Calculated properties

Ru(0001) with adsorbed CH3NHCH2; rev-vdW-DF2; d_min(C–Ru), adsorbate C to surface Ru: 2.17 Å; d_min(H–Ru), adsorbate H to surface Ru: 2.02 Å; d_min(N–Ru), adsorbate N to surface Ru: 2.17 Å; max. C-H bond length (adsorbate): 1.15 Å; carbon–nitrogen bond length in the adsorbate: 1.48 Å; nitrogen–hydrogen bond length in the adsorbate: 1.03 Å